First-principles data

According to r2SCAN, AlIn₂F₉ (space group P321) has an optical dielectric constant of 1.97, an ionic dielectric constant ε_ion of 3.52, a n of 1.41, an optical anisotropy Δn of 0.004, a sub-bandgap reflectance of 0.028 and an electronic polarisability of 10.8 Å³ per formula unit.
According to r2SCAN, cesium cadmium phosphate (CsCdPO₄) (space group P2₁) has a dominant Raman mode frequency of 277 cm⁻¹, an integrated intensity of the strongest Raman line as a percentage of the total of 26, a Raman efficiency (strongest line) of 48 ×10⁻⁹ per cm per sr, a Raman scattering efficiency integrated over the whole spectrum of 180 ×10⁻⁹ per cm per sr and an average high-frequency dielectric constant ε_∞ of 2.72.